Computed values

When NbW2S3Te3 in Cm (+2.4% biaxial strain in the (100) plane, other dimensions held) is calculated with rVV10, the density of electronic states g(E) within roughly 0.2 eV on either side of the Fermi level is 0.391 states/eV per atom, the strain energy per atom is 10.41 meV per atom and the average in-plane stress (σxx + σyy)/2 (tensile > 0) is 2.851 GPa.

We ran rMS-RPBEl on orthorhombic SrPd2In in Pmma (+1% isotropic strain within the (001) plane) and found that its density of electronic states g(E) within roughly 0.2 eV on either side of the Fermi level is 0.406 states/eV per atom.

We ran DFT (LDA) on fluorite-type nickel disilicide and found that its density of electronic states g(E) within roughly 0.2 eV on either side of the Fermi level is 0.293 states/eV per atom and its average band velocity magnitude at EF is 6.624 10⁵ m/s.

When tetragonal Ta7Cr in I4/mmm (in the unit cell of V7Cr) is calculated with r2SCAN+rVV10, the density of electronic states g(E) within roughly 0.2 eV on either side of the Fermi level is 0.822 states/eV per atom.

When tetragonal Y2Pt4ZnGa3 in P-4m2 (uniaxial strain ε = -1.2% along [110]) is calculated with DFT (r2SCAN), the density of electronic states g(E) within roughly 0.2 eV on either side of the Fermi level is 0.399 states/eV per atom, the strain energy per atom is 1.188 meV per atom and the σ (uniaxial, tension positive) is -1.672 GPa.

We ran r2SCAN+SOC on orthorhombic TaMo6 in Fmmm and found that its density of electronic states g(E) within roughly 0.2 eV on either side of the Fermi level is 0.474 states/eV per atom.

We ran HISS on tetragonal CaPt2Au4 in I4/mmm (uniaxial strain ε = +2.4% along [110]) and found that its density of electronic states g(E) within roughly 0.2 eV on either side of the Fermi level is 0.299 states/eV per atom.

We ran vdW-DF2 on monoclinic PbHgSeTe in P2/m and found that its density of electronic states g(E) within roughly 0.2 eV on either side of the Fermi level is 0.247 states/eV per atom.